At the rev-vdW-DF2 level, BiPbP12 (P-1) (remark: doubtful: the cell and its end members may not have kept one structure) shows an energy relative to the composition-weighted average of BiP₆ and PbP₆ in their C2/m forms of 0.723 meV/atom.